Simulation summary

[r2SCAN] Cd3PrAs3 (P63/mmc, hexagonal): ρ = 6.37 g/cm3, decomposition energy (negative if stable) = 0 meV per atom
[HSE06+D3] CO2BrCl (P21, monoclinic): calculated minimum direct energy gap = 4.09 eV, ρ = 2.33 g/cm3
[r2SCAN] SnAuCe (P63mc, hexagonal): ρ = 9.92 g/cm3, decomposition energy (negative if stable) = -129 meV per atom, atomisation energy per atom = 4.45 eV/atom
[r2SCAN] Ga3Zr2Lu (Cmcm, orthorhombic): ρ = 7.82 g/cm3, Fermi-level density of states = 0.55 per eV per atom
[PET-MAD, by classical dynamics at 300 K] Lu4Ca3Sr2O11 (C2/m, monoclinic), temperature: 2400: linear thermal expansivity at 300 K by molecular dynamics using a universal machine-learned force field = 12.7 ×10⁻⁶ K⁻¹
[r2SCAN] Ir2ScSi2 (I4/mmm, tetragonal): bulk modulus K = 201 GPa
[r²SCAN+rVV10] NbSiSeBr7 (C2, monoclinic): volume = 30.7 Å³ per atom
[r²SCAN+U+rVV10] KCr2F5 (P4/mmm): volume = 13.6 Å³ per atom